We ran PBE on a (100)-oriented MnP-type PtGe surface (5.8 Å slab) and found that its vacuum work function is 4.87 eV.
When a Sn_Hg (q = 0) center in SnHgNP (space group P3m1, trigonal) (supercell of 36 atoms) is calculated with PBE, the mean outward NN displacement Δr around the defect is -0.155 angstrom and the maximum host-atom displacement is 0.206 angstrom.